Calculated properties

Compound  Symmetry  Theory  Result
Y2Au2Al3  No. 12  DFT (r2SCAN)  shear modulus 56.7 GPa; Young's modulus 143 GPa; Poisson ratio 0.27; density 7.71 g/cm³; hydrostatic bulk modulus 102 GPa; universal anisotropy index 0.21
Gd2NCl3  Pbcn  DFT (r2SCAN)  bulk modulus 63 GPa
LiMnO(PO4)  No. 2  r²SCAN+U  mean Bader basin volume (Li) 3.2 Å³; mean Bader basin volume (Mn) 6.5 Å³; mean Bader basin volume (P) 2.7 Å³; mean Bader basin volume (O) 13.4 Å³
YbNi4As2  No. 136  DFT (r2SCAN)  interband ε2 (0.5 eV) 105; interband ε2 (0.75 eV) 51; interband ε2 (1 eV) 31; interband ε2 (1.25 eV) 24; interband ε2 (1.5 eV) 17; interband ε2 (2 eV) 15
Ti3Zn7  No. 12  DFT (r2SCAN)  formation energy -0.20 eV/atom
Ca5PbS6  C2/m  DFT (r2SCAN)  mean Bader charge (Ca) 1.52 e; mean Bader charge (Pb) 1.05 e; mean Bader charge (S) -1.45 e
Sc3CuSi3  C2/m  DFT (r2SCAN)  resistivity times mean free path along worst axis 50.6 ×10⁻¹⁶ Ω m²
CaLaPt2Zn4  No. 38  DFT (r2SCAN)  permittivity at 633 nm (ε1) -4.9; permittivity at 633 nm (ε2) 18